Calculated properties

[r²SCAN] Al4Sc2InN7 (space group #160), -1% biaxial strain in the (0001) plane: a = 3.210 angstrom, cell parameter along the c axis = 56.87 angstrom, mass per unit volume = 4.031 g/cm^3, average nearest-neighbor distance = 1.936 angstrom, shortest center-to-vertex distance in the Sc coordination polyhedron = 2.036 angstrom, distance from scandium to the furthest atom in its first coordination sphere = 2.136 angstrom
[r²SCAN] YAgRb2F6 (space group #225): strong optical absorption onset E_onset at 10 μm⁻¹ = 6.879 eV, R(589 nm) = 4.040 %, refractive index at a wavelength of 589 nm = 1.503, extinction coefficient κ (λ = 589 nm) = 0.000, refractive index at a wavelength of 193 nm = 1.661, extinction coefficient κ (λ = 193 nm) = 0.041
[PET-OMat-S (machine-learned potential)] MnFe8Co3Ni4 (space group P4mm): V/N = 11 Å³ per atom
[rSCAN] Cr3Si-type Mo3Si (remark: doubtful): density of states within about 0.2 eV of the Fermi energy = 0.475 states/eV per atom
[PBEsol+DMFT] V3TaTi2C4 (space group #164): largest screened d-shell local moment in the paramagnetic phase = 0.584 Bohr magnetons, maximum instantaneous local moment of a d shell = 1.867 Bohr magnetons, m*/m_band = 1.541
[HSE03] PtCoLaSi2 (space group #129), on the lattice of LaIrPtSi2: calculated bandgap = 0.0 eV
[rVV10] C8H10N2Se6 (space group #1): Hill shear modulus = 5.84 GPa, Young's modulus (Voigt–Reuss–Hill average) = 15.66 GPa, Poisson's ratio νH in the Hill approximation = 0.342
[HSE] BiCsSe2 (space group #160): calculated bandgap = 1.5 eV